When tetragonal ordered Hg0.5Zn0.5Te (#115) (uniaxial strain ε = -0.75% along [110]) is calculated with PBE+D4 (remark: without LO-TO splitting), the ω_max(Γ) is 145 cm⁻¹.
We ran GGA-PBEsol on R8 Ge (R-3) (-2.25% biaxial strain in the (11-20) plane) and found that its theoretical bandgap is 0.0 eV.
When monoclinic Ta8Ag2O21 (#12) is calculated with GGA-PBEsol, the average volume per atom is 11 A^3/atom.
We ran EAM (force field) on NiAg (R-3m) (+1.5% uniaxial strain along [0001]) and found that its lowest ω_opt(Γ) (< 0 if imaginary) is 88.09 cm⁻¹.
When monoclinic SnZrS2Se2 (#6) (+3.6% equibiaxial strain in (100), other strain components zero) is calculated with HSE, the theoretical bandgap is 0.4 eV.
When rhombohedral ordered AlAs0.5Sb0.5 (#160) is calculated with GGA-PBE, the reciprocal of the direction-averaged inverse hole effective mass is 0.177 m₀, the Voigt–Reuss–Hill shear modulus is 33.06 GPa, the Young's modulus (Voigt–Reuss–Hill average) is 82.91 GPa, the elastic stiffness c11 is 104.7 GPa and the elastic stiffness c12 is 33.29 GPa.
We ran Stillinger-Weber (force field) on CdHg3Te4 (P-4m2) (+4.5% shear strain between [100] and [001]) and found that its lowest ω_opt(Γ) (< 0 if imaginary) is 37.00 cm⁻¹.
When La2FeAlO6 (P4/mmm) is calculated with PET-OMat-S (machine-learned potential), the Voigt–Reuss–Hill shear modulus is 108.9 GPa, the Young's modulus (Voigt–Reuss–Hill average) is 254.5 GPa, the elastic stiffness c11 is 254.0 GPa, the elastic stiffness c12 is 65.34 GPa, the elastic stiffness c13 is 60.74 GPa and the elastic stiffness c33 is 270.6 GPa.
We ran GGA-PBEsol on alpha-silicon nitride (uniaxial strain ε = -0.8% along [0001]) and found that its mean strain normal to the load axis is 0.185 %.
We ran rSCAN on trigonal PbSi2C2Sn (#156) (uniaxial strain ε = -1.2% along [0001]) (remark: doubtful) and found that its density of states within about 0.4 eV of the Fermi energy is 0.232 states/eV per atom.
When orthorhombic Ti2PbBaO6 (#38) is calculated with SevenNet-l3i5+D3(BJ) (machine-learned potential), the E_f is -2.8 eV atom⁻¹.
When monoclinic ordered Hf0.5Ti0.5Br4 (#3) is calculated with PBE+D3(BJ), the mass density is 4.673 g cm⁻³, the mean NN distance is 2.483 angstrom, the lattice parameter along the a axis is 6.397 angstrom, the lattice parameter b is 7.695 angstrom, the unit-cell edge length c is 6.567 angstrom and the β (conventional cell) is 107.9 degrees.
We ran HSE on K2TaNbO6 (P4/mmm) (+4.5% uniaxial strain along [100]) and found that its theoretical bandgap is 2.8 eV. In experiments on unstrained KTa0.5Nb0.5O3 (alloy), the band gap is 3.6 eV.
We ran PBE+D3(BJ) on monoclinic ZnNSe3 (#12) and found that its d_avg (Se site to first-shell neighbours) is 1.876 angstrom.
We ran PBE+D3 on tetragonal BiAgO2 (#99) (remark: doubtful: the gap is so narrow that the bands may be crossed or inverted) and found that its theoretical lowest direct bandgap is 0.530 eV.
When a sheet of MoWS2Se2 (+0.75% in-plane biaxial strain) is calculated with GGA-PBEsol (remark: without LO-TO splitting), the ω_max(Γ) is 407 cm⁻¹.
We ran PBE+U on a sheet of Fe2OTe (remark: doubtful: the cells may differ in a second way, such as a distortion that only some of them made, so their differences needn't come from the stated change) and found that its work function is 4.6 eV.
When C15 ScAl2 (Fd-3m) is calculated with SevenNet-l3i5 (machine-learned potential), the E_f is -0.5 eV atom⁻¹. Measurements on ScAl2 (Fd-3m) find a formation enthalpy of -141.6 kJ/mol (reaction calorimetry).
We ran CHGNet 0.3.0 (machine-learned potential) on IrCu2 (P-3m1) (-4.5% biaxial strain in the (0001) plane) and found that its elastic strain energy is 82.63 meV atom⁻¹ and its average in-plane stress (σ_xx + σ_yy)/2 (tensile > 0) is -25.49 GPa.
We ran MACE-MPA-0 (machine-learned potential) on a sheet of molybdenum disulfide and found that its average in-plane Young's modulus of the sheet is 145.5 N/m.
When orthorhombic Pb2SbVO6 (#25) is calculated with GGA-PBEsol, the total magnetic moment per atom is 0.1 μ_B/atom.
When ScInN2 (Pmm2) (-0.75% biaxial strain in the (001) plane) is calculated with MACE-MPA-0 (machine-learned potential), the average volume per atom is 12 A^3/atom.
When trigonal PdTiTe4 (#164) is calculated with DFT-LDA, the density of states within about 0.2 eV of the Fermi energy is 0.529 states/eV per atom.
We ran HSE06@PBE on cubic LaSrRbTeO6 (#216) and found that its theoretical bandgap is 4.9 eV.